Computed values

With HSE06 on r²SCAN+rVV10 geometries, we obtain for monoclinic ZrO2, space group P21/c, doped with gadolinium (6.25% of cation sites) and containing 1.56% compensating oxygen vacancies (Zr30Gd2O63 SQS supercell, one configuration, matched to the polar phase's (001) plane at 0% biaxial strain, own lowest-energy orientation) (remark: not checked against measurements; 4f levels left out) an offset of the highest occupied level from that of the polar Pca2_1 film, aligned at the anions of -0.09 eV and a CBM relative to the polar Pca21 film's CBM, anion-aligned of 0.11 eV.
With HSE06 on r²SCAN+rVV10 geometries, we obtain for monoclinic (P21/c) HfO2 with Sr on 3.12% of the cation sites and compensating vacancies on 1.56% of the O sites (clamped to the polar phase's (001) plane at -2% biaxial strain, in its own lowest orientation, one quasi-random Hf31SrO63 cell) (remark: not checked against measurements) an offset of the highest occupied level from that of the polar Pca2_1 film, aligned at the anions of -0.04 eV and a CBM relative to the polar Pca21 film's CBM, anion-aligned of 0.07 eV.
Calculations on monoclinic (P21/c) HfO2 (clamped to the polar phase's (011) plane at +2% biaxial strain, in its own lowest orientation) with HSE06 on r²SCAN+rVV10 geometries (remark: not checked against measurements) yield an offset of the highest occupied level from that of the polar Pca2_1 film, aligned at the anions of -0.12 eV and a CBM relative to the polar Pca21 film's CBM, anion-aligned of -0.36 eV.
Calculations on polar orthorhombic (Pca21) ZrO2 with Ti on 6.25% of the cation sites (Zr30Ti2O64 SQS supercell, one configuration, matched to the polar phase's (111) plane at +2% biaxial strain, own lowest-energy orientation) with HSE06 on r²SCAN+rVV10 geometries (remark: not checked against measurements) yield an offset of the highest occupied level from that of the polar Pca2_1 film, aligned at the anions of 0.00 eV and a CBM relative to the polar Pca21 film's CBM, anion-aligned of 0.00 eV.
Calculations on polar orthorhombic (Pca21) Hf0.5Zr0.5O2 with Ce on 6.25% of the cation sites (Hf15Zr15Ce2O64 SQS supercell, one configuration, matched to the polar phase's (111) plane at +2% biaxial strain, own lowest-energy orientation) with HSE06 on r²SCAN+rVV10 geometries (remark: not checked against measurements) yield an offset of the highest occupied level from that of the polar Pca2_1 film, aligned at the anions of 0.00 eV and a CBM relative to the polar Pca21 film's CBM, anion-aligned of 0.00 eV.
Calculations on t-ZrO2 (P42/nmc) (epitaxially strained to the (001) plane of the polar phase at +2% biaxial strain, in its own lowest-energy orientation) with HSE06 on r²SCAN+rVV10 geometries (remark: not checked against measurements; the tetragonal cell is distorted, and is tetragonal only on average) yield an offset of the highest occupied level from that of the polar Pca2_1 film, aligned at the anions of -0.13 eV and a CBM relative to the polar Pca21 film's CBM, anion-aligned of 0.07 eV.
With HSE06 on r²SCAN+rVV10 geometries, we obtain for magnesium-doped HfO2, antipolar orthorhombic phase (Pbca), 3.12% of cation sites doped, 1.56% of oxygen sites vacant as compensation (Hf31MgO63 SQS supercell, one configuration, matched to the polar phase's (001) plane at +3% biaxial strain, own lowest-energy orientation) (remark: not checked against measurements) an offset of the highest occupied level from that of the polar Pca2_1 film, aligned at the anions of -0.01 eV and a CBM relative to the polar Pca21 film's CBM, anion-aligned of 0.23 eV.
With HSE06 on r²SCAN+rVV10 geometries, we obtain for monoclinic (P21/c) Hf0.5Zr0.5O2 (clamped to the polar phase's (111) plane at +3% biaxial strain, in its own lowest orientation, one quasi-random Hf16Zr16O64 cell) (remark: not checked against measurements) an offset of the highest occupied level from that of the polar Pca2_1 film, aligned at the anions of -0.17 eV and a CBM relative to the polar Pca21 film's CBM, anion-aligned of -0.18 eV.
Calculations on magnesium-doped Hf0.5Zr0.5O2, antipolar orthorhombic phase (Pbca), 3.12% of cation sites doped, 1.56% of oxygen sites vacant as compensation (Zr16Hf15MgO63 SQS supercell, one configuration, matched to the polar phase's (111) plane at +3% biaxial strain, own lowest-energy orientation) with HSE06 on r²SCAN+rVV10 geometries (remark: not checked against measurements) yield an offset of the highest occupied level from that of the polar Pca2_1 film, aligned at the anions of -0.04 eV and a CBM relative to the polar Pca21 film's CBM, anion-aligned of 0.03 eV.
With HSE06 on r²SCAN+rVV10 geometries, we obtain for polar orthorhombic (Pca21) Hf0.5Zr0.5O2 with Ge on 6.25% of the cation sites (clamped to the polar phase's (001) plane at +1% biaxial strain, in its own lowest orientation, one quasi-random Hf15Zr15Ge2O64 cell) (remark: not checked against measurements) an offset of the highest occupied level from that of the polar Pca2_1 film, aligned at the anions of -0.01 eV and a CBM relative to the polar Pca21 film's CBM, anion-aligned of -0.01 eV.
With HSE06 on r²SCAN+rVV10 geometries, we obtain for polar orthorhombic (Pca21) ZrO2 with Y on 6.25% of the cation sites and Ta on 6.25% of the cation sites (Zr28Y2Ta2O64 SQS supercell, one configuration, matched to the polar phase's (001) plane at -2% biaxial strain, own lowest-energy orientation) (remark: not checked against measurements) an offset of the highest occupied level from that of the polar Pca2_1 film, aligned at the anions of -0.04 eV and a CBM relative to the polar Pca21 film's CBM, anion-aligned of -0.06 eV.
With HSE06 on r²SCAN+rVV10 geometries, we obtain for polar orthorhombic (Pca21) ZrO2 with Ge on 6.25% of the cation sites (Zr30Ge2O64 SQS supercell, one configuration, matched to the polar phase's (001) plane at +1% biaxial strain, own lowest-energy orientation) (remark: not checked against measurements) an offset of the highest occupied level from that of the polar Pca2_1 film, aligned at the anions of -0.01 eV and a CBM relative to the polar Pca21 film's CBM, anion-aligned of -0.01 eV.
Calculations on monoclinic (P21/c) Hf0.5Zr0.5O2 with Sc on 6.25% of the cation sites and compensating vacancies on 1.56% of the O sites (clamped to the polar phase's (111) plane at +2% biaxial strain, in its own lowest orientation, one quasi-random Hf15Zr15Sc2O63 cell) with HSE06 on r²SCAN+rVV10 geometries (remark: not checked against measurements) yield an offset of the highest occupied level from that of the polar Pca2_1 film, aligned at the anions of -0.21 eV and a CBM relative to the polar Pca21 film's CBM, anion-aligned of -0.12 eV.
Calculations on Ce-doped antipolar orthorhombic Pbca HfO2 with 6.25% of the cation sites occupied by Ce (Hf30Ce2O64 SQS supercell, one configuration, matched to the polar phase's (001) plane at -3% biaxial strain, own lowest-energy orientation) with HSE06 on r²SCAN+rVV10 geometries (remark: not checked against measurements) yield an offset of the highest occupied level from that of the polar Pca2_1 film, aligned at the anions of -0.21 eV and a CBM relative to the polar Pca21 film's CBM, anion-aligned of -0.14 eV.
With HSE06 on r²SCAN+rVV10 geometries, we obtain for Gd-doped polar orthorhombic Hf0.5Zr0.5O2 (Pca2₁) with Gd on 6.25% of cation sites and charge-compensating vacancies on 1.56% of O sites (Hf15Zr15Gd2O63 SQS supercell, one configuration, matched to the polar phase's (111) plane at +1% biaxial strain, own lowest-energy orientation) (remark: not checked against measurements; 4f levels left out) an offset of the highest occupied level from that of the polar Pca2_1 film, aligned at the anions of 0.00 eV and a CBM relative to the polar Pca21 film's CBM, anion-aligned of 0.00 eV.
With HSE06 on r²SCAN+rVV10 geometries, we obtain for monoclinic (P21/c) ZrO2 with Mg on 3.12% of the cation sites and compensating vacancies on 1.56% of the O sites (clamped to the polar phase's (001) plane at +3% biaxial strain, in its own lowest orientation, one quasi-random Zr31MgO63 cell) (remark: not checked against measurements) an offset of the highest occupied level from that of the polar Pca2_1 film, aligned at the anions of 0.01 eV and a CBM relative to the polar Pca21 film's CBM, anion-aligned of -0.02 eV.
With HSE06 on r²SCAN+rVV10 geometries, we obtain for Sc-doped Pbcn HfO2 (6.25 cat.% Sc) with compensating O vacancies on 1.56% of O sites (Hf30Sc2O63 SQS supercell, one configuration, matched to the polar phase's (001) plane at -3% biaxial strain, own lowest-energy orientation) (remark: not checked against measurements) an offset of the highest occupied level from that of the polar Pca2_1 film, aligned at the anions of -0.47 eV and a CBM relative to the polar Pca21 film's CBM, anion-aligned of -0.18 eV.
With HSE06 on r²SCAN+rVV10 geometries, we obtain for antipolar orthorhombic (Pbca) HfO2 with Ti on 6.25% of the cation sites (clamped to the polar phase's (111) plane at +2% biaxial strain, in its own lowest orientation, one quasi-random Hf30Ti2O64 cell) (remark: not checked against measurements) an offset of the highest occupied level from that of the polar Pca2_1 film, aligned at the anions of -0.04 eV and a CBM relative to the polar Pca21 film's CBM, anion-aligned of -0.17 eV.
With HSE06 on r²SCAN+rVV10 geometries, we obtain for aluminum-doped ZrO2, antipolar orthorhombic phase (Pbca), 6.25% of cation sites doped, 1.56% of oxygen sites vacant as compensation (Zr30Al2O63 SQS supercell, one configuration, matched to the polar phase's (001) plane at +1% biaxial strain, own lowest-energy orientation) (remark: not checked against measurements) an offset of the highest occupied level from that of the polar Pca2_1 film, aligned at the anions of 0.00 eV and a CBM relative to the polar Pca21 film's CBM, anion-aligned of 0.13 eV.
Calculations on Ca-doped polar orthorhombic Hf0.5Zr0.5O2 (Pca2₁) with Ca on 3.12% of cation sites and charge-compensating vacancies on 1.56% of O sites (Zr16Hf15CaO63 SQS supercell, one configuration, matched to the polar phase's (111) plane at +3% biaxial strain, own lowest-energy orientation) with HSE06 on r²SCAN+rVV10 geometries (remark: not checked against measurements) yield an offset of the highest occupied level from that of the polar Pca2_1 film, aligned at the anions of 0.00 eV and a CBM relative to the polar Pca21 film's CBM, anion-aligned of 0.00 eV.
Calculations on monoclinic Hf0.5Zr0.5O2, space group P21/c, doped with yttrium (6.25% of cation sites) and containing 1.56% compensating oxygen vacancies (Hf15Zr15Y2O63 SQS supercell, one configuration, matched to the polar phase's (001) plane at 0% biaxial strain, own lowest-energy orientation) with HSE06 on r²SCAN+rVV10 geometries (remark: not checked against measurements) yield an offset of the highest occupied level from that of the polar Pca2_1 film, aligned at the anions of -0.06 eV and a CBM relative to the polar Pca21 film's CBM, anion-aligned of 0.34 eV.
With HSE06 on r²SCAN+rVV10 geometries, we obtain for monoclinic HfO2, space group P21/c, doped with barium (3.12% of cation sites) and containing 1.56% compensating oxygen vacancies (Hf31BaO63 SQS supercell, one configuration, matched to the polar phase's (001) plane at -2% biaxial strain, own lowest-energy orientation) (remark: not checked against measurements) an offset of the highest occupied level from that of the polar Pca2_1 film, aligned at the anions of -0.09 eV and a CBM relative to the polar Pca21 film's CBM, anion-aligned of -0.03 eV.
Calculations on monoclinic ZrO2, space group P21/c, doped with scandium (6.25% of cation sites) and containing 1.56% compensating oxygen vacancies (Zr30Sc2O63 SQS supercell, one configuration, matched to the polar phase's (001) plane at +2% biaxial strain, own lowest-energy orientation) with HSE06 on r²SCAN+rVV10 geometries (remark: not checked against measurements) yield an offset of the highest occupied level from that of the polar Pca2_1 film, aligned at the anions of 0.07 eV and a CBM relative to the polar Pca21 film's CBM, anion-aligned of 0.08 eV.
Calculations on Ti-doped antipolar orthorhombic Pbca Hf0.5Zr0.5O2 with 6.25% of the cation sites occupied by Ti (Hf15Zr15Ti2O64 SQS supercell, one configuration, matched to the polar phase's (111) plane at -3% biaxial strain, own lowest-energy orientation) with HSE06 on r²SCAN+rVV10 geometries (remark: not checked against measurements) yield an offset of the highest occupied level from that of the polar Pca2_1 film, aligned at the anions of -0.11 eV and a CBM relative to the polar Pca21 film's CBM, anion-aligned of -0.08 eV.